gas-phase reaction Nb(CH3O)5 → Nb(CH3O)4 + CH3O; PBE0-D3(BJ) (remark: not checked against measurements); ΔH_rxn at 298 K 354.7 kJ mol⁻¹; reaction entropy ΔS at T = 298 K and p = 1 bar 189 J/(mol K)
gas-phase reaction Ru(dmpd)2 → Ru(CH3C(CH2)CHC(CH2)CH2) + CH3C(CH2)CH2C(CH2)CH3, dmpd: 2,4-dimethylpentadienyl; ωB97M-V//PBE0-D3(BJ) (remark: not checked against measurements); ΔH_rxn at 298 K 404.0 kJ mol⁻¹
gas-phase reaction Sb(OMe)3 + H2O → Sb(OH)(OMe)2 + MeOH; PBE0-D3(BJ) (remark: not checked against measurements); heat of reaction at 298 K (ΔH, negative if exothermic) -1.0 kJ mol⁻¹; reaction entropy ΔSr (298 K, 1 bar) 18 J/(mol K)
gas-phase reaction MoO2Br2 + C6H5OH → MoO2(OC6H5)Br + HBr, second reactant: a molecular model of a phenolic hydroxyl; surface modeled: an oxidised carbon mask, or a resist; PW6B95-D3(BJ)//ωB97X-D3(BJ) (remark: not checked against measurements); heat of reaction ΔH at 298 K 18.2 kJ mol⁻¹
gas-phase abstraction reaction of TiF4 with SiCl3 to give TiF3 and SiCl3F; CCSD(T)//ωB97X-D3(BJ) (remark: the same calculation in ωB97M-V missed its lab check on transition metals' reaction enthalpies); heat of reaction ΔH at 298 K -103.2 kJ mol⁻¹
gas-phase reaction CH3NHCH2CH2N(CH3)CH3 → CH3N(CH3)CH2CH2NCH2 + H2; rev-vdW-DF2//PBE0-D3(BJ) (remark: not checked against measurements); ΔH_rxn at 298 K 85.6 kJ mol⁻¹
protolytic elimination of HCl from ZrCl4 + N2H4 to form Zr(NH2NH)Cl3 in the gas phase; r2SCAN-D4//ωB97X-D3(BJ) (remark: the same calculation in ωB97M-V missed its lab check on transition metals' reaction enthalpies); heat of reaction ΔH at 298 K 18.9 kJ mol⁻¹
gas-phase reaction NiCp(NO) → Ni(NO) + Cp; optB88-vdW//PBE0-D3(BJ) (remark: not checked against measurements); ΔH_rxn at 298 K 410.9 kJ mol⁻¹
the gas-phase reaction cyclo[C(CH3)CH2CH2CH2CH] → cyclo[C(CH3)CHCH2CH2CH] + H; r2SCAN-D4//PBE0-D3(BJ) (remark: not checked against measurements); ΔH_rxn at 298 K 327.8 kJ mol⁻¹
gas-phase reaction CH3CH(CH3)CH2CH(CH3)CH3 → CH3CH(CH3)CH2CHCH3 + CH3; RPBE//PBE0-D3(BJ) (remark: not checked against measurements); ΔH_rxn at 298 K 309.8 kJ mol⁻¹
gas-phase reaction Si(NMe2)3(NiPr2) → SiH(NMe2)3 + iPrN=CMe2; CCSD(T)//PBE0-D3(BJ) (remark: not checked against measurements); heat of reaction at 298 K (ΔH, negative if exothermic) 121.2 kJ mol⁻¹
the gas-phase reaction GeH3(OtBu) → GeH2 + tBuOH; ωB97M(2)//PBE0-D3(BJ) (remark: not checked against measurements); heat of reaction at 298 K (ΔH, negative if exothermic) 171.9 kJ mol⁻¹
the gas-phase reaction W((CH3)3CN)2(N(CH3)2)2 → W(CH3C(CH3)N)((CH3)3CN)(N(CH3)2)2 + CH3; ωB97M(2)//PBE0-D3(BJ) (remark: not checked against measurements); ΔH_rxn at 298 K 313.7 kJ mol⁻¹
gas-phase reaction SiH3OCH(CH3)2 → CH3C(CH3)O + SiH4; r2SCAN+rVV10//PBE0-D3(BJ) (remark: not checked against measurements); ΔH_rxn at 298 K 132.6 kJ mol⁻¹
the gas-phase reaction ZnH(NEtMe) → ZnH2 + MeN=CHMe; PBE0-D3(BJ) (remark: not checked against measurements); heat of reaction at 298 K (ΔH, negative if exothermic) 99.5 kJ mol⁻¹; reaction entropy ΔSr (298 K, 1 bar) 139 J/(mol K)
the gas-phase ligand exchange RuF5 + Al(CH3)3 → Ru(CH3)F4 + Al(CH3)2F; PW6B95-D3(BJ)//ωB97X-D3(BJ) (remark: not checked against measurements); heat of reaction ΔH at 298 K -296.7 kJ mol⁻¹